formula  space group  case  method  remark  result
YVAs4  Pmn21  (100) surface, 3.5 Å film  PET-OMat-S (machine-learned potential)  -  surface energy 0.64 J/m2
PtAu  P-6m2  (11-20) surface, 8.3 Å film  WC  doubtful: it includes the strain energy of another functional's geometry  surface energy 1.79 J/m2
Ni4GeSi  -  thin (010)-oriented layer, ca. 10 Å thick, in the ordered crystal's own setting, outermost Ge sites occupied by Pt  DFT-PBEsol  -  calculated band gap 0.00 eV
Nb2Zr2Sr2BaO12  R3m, rhombohedral  -  SevenNet-l3i5 (machine-learned potential)  -  energy of formation -2.98 eV/atom